{"compound": "glassy As2Se3", "system": "reaction As-Se + HCl → As-Cl + H-Se of one molecule with one As-Se bond, at one 2.42 Å bond picked for a low transition state, with the attacked As bonded to 3 Se, and the leaving Se to 2 As at an angle of 105° to the bond", "method": "rev-vdW-DF2 on r²SCAN+rVV10 geometries", "remark": "the same calculation in r2SCAN+rVV10 missed its lab check on reaction energies; a learned potential made the glass; the attacked bond doesn't fully break", "reaction energy (from the free gas and the empty glass, negative if favourable) [eV]": -0.07}
{"compound": "layered hexagonal (held flat) ZnO with Li on 16.7% of the cation sites and In on 16.7% of the cation sites", "system": "stress-free, one quasi-random Zn32Li8In8O48 cell", "method": "r²SCAN+rVV10", "remark": "not checked against measurements", "lattice constant a [Å]": 3.468, "lattice constant c [Å]": 4.455}
{"compound": "β-gallium sesquioxide", "system": "vacancy–H defect pair (V_Ga–H_i), on the Ga site with 4 O neighbours at a mean 1.84 Å, net spin 1 μB at charge -1 and 0 μB at charge -2, in a metastable form at charge -1", "method": "r²SCAN + one-dimensional multiphonon theory with HSE06 coupling", "remark": "such values missed their lab check badly, and real capture can be far faster", "direct multiphonon capture cross-section at 300 K (electron capture at charge -1) [cm²]": 4.4e-20}
{"compound": "AlN(0001) surface with spectator H adatoms away from the reaction site", "system": "reaction C2H5* → H* + C2H4(g) (β-hydride elimination; the group's β H atom goes to a surface Al atom that is two bonds from its site) at two neighbouring top atoms (Al-C2H5 and Al-H), H on three top atoms in four, 1.00 nm² cell", "method": "HSE06-D3(BJ)//r²SCAN+rVV10", "remark": "not checked against measurements", "activation barrier [eV]": 1.04, "reverse barrier (from the adsorbed products) [eV]": 0.01, "overall barrier (largest rise from any state to a later one, desorption included) [eV]": 2.24}
{"compound": "monoclinic HfO2(-111) fluorinated to 18.3 F atoms/nm²", "system": "Zr atom (bonded to 4 Cl, and to 3 F of the surface) of intact adsorbed ZrCl4, coverage 0.76 per nm²", "method": "r²SCAN+rVV10", "remark": "the surface is metastable, as it has a lower form; partly dissociated, with a bond stretched by over 18%", "shortest bond length Zr-Cl [Å]": 2.32, "longest bond length Zr-Cl [Å]": 2.84, "shortest bond length Zr-F (to the surface) [Å]": 2.17, "longest bond length Zr-F (to the surface) [Å]": 2.62, "height above the adsorbate-free surface's top heavy atom [Å]": 1.4}
{"compound": "reaction CH3C(O)OOH + SiF3(AsH2) → CH3COOH + SiF3(OAsH2) in aqueous solution", "system": "undissociated molecules at 1 mol/L in pure water, no explicit solvent", "method": "ωB97M-V/C-PCM//B3LYP-D4", "remark": "checked against only a few measurements", "Gibbs energy of reaction at 25 °C [kJ/mol]": -386.7}
{"compound": "indium mononitride", "space_group": "P63mc", "system": "wurtzite structure, in tension along [0001], other stresses relaxed", "method": "GGA-PBEsol", "true tensile stress (at 1% tensile strain) [GPa]": 1.77, "true tensile stress (at 2.5% tensile strain) [GPa]": 4.55, "true tensile stress (at 5% tensile strain) [GPa]": 9.32, "true tensile stress (at 7.5% tensile strain) [GPa]": 14.0, "true tensile stress (at 10% tensile strain) [GPa]": 18.3, "true tensile stress (at 12.5% tensile strain) [GPa]": 22.0}
{"compound": "α-cristobalite SiO2(101) surface with 4.9 single silanol groups per nm²", "system": "C atom (in CHO2Ru; bonded to H and 2 O) of the adsorbed product of the step O-Ru(C5H5)* + HCOOH → O-Ru(O2CH)* + CpH (earlier: RuCp2 binds at O-H and loses Cp as CpH), coverage 0.61 per nm²", "method": "r²SCAN ΔSCF on r²SCAN+rVV10 geometries", "remark": "not checked against measurements; the product may have lower forms; less sure, as electrons probably drifted into a level that the hole pulls down", "core-level C 1s binding-energy shift (relative to C bonded to H and 2 O in gaseous HCOOH) [eV]": -1.84, "final-state (screening) part of the C 1s shift (relative to C bonded to H and 2 O in gaseous HCOOH) [eV]": -2.39}
{"compound": "reaction SiH2(NH2)(SiH3) + H2O → SiH2(OH)(NH2) + SiH4 in aqueous solution", "system": "undissociated molecules at 1 mol/L in pure water, no explicit solvent", "method": "r²SCAN-D4/SMD//B3LYP-D4", "remark": "checked against only a few measurements", "Gibbs energy of reaction at 25 °C [kJ/mol]": -108.2}
{"compound": "tetragonal Hf0.5Zr0.5O2:Mg,Ta (P42/nmc, 6.25% Mg and 12.5% Ta relative to all cations)", "system": "stress-free, one quasi-random Hf13Zr13Ta4Mg2O64 cell", "method": "r²SCAN", "remark": "the same calculation in r2SCAN+rVV10 missed its lab check; the tetragonal cell is distorted, and is tetragonal only on average", "energy relative to the polar Pca21 phase [meV per formula unit]": 39.8}
{"compound": "lone aluminum adatom at an A step on Al(111) whose edge has silver in every second site", "method": "r²SCAN+rVV10", "remark": "this method missed its lab check on metal adatoms; the added element's arrangement is assumed; one such structure, met by chance", "adsorption energy from the free atom, once it has entered or rearranged the surface [eV]": -3.632}
{"compound": "Si adatom on Nb(110)", "method": "transition-state theory on RPBE with r²SCAN+rVV10's prefactor", "remark": "the same calculation in r2SCAN+rVV10 missed its lab check on barriers", "rate per path of hopping in the easiest direction (25 °C) [s⁻¹]": 19000, "rate per path of hopping in the easiest direction (100 °C) [s⁻¹]": 920000, "rate per path of hopping in the easiest direction (250 °C) [s⁻¹]": 7.9e+07, "rate per path of hopping in the easiest direction (400 °C) [s⁻¹]": 9.3e+08}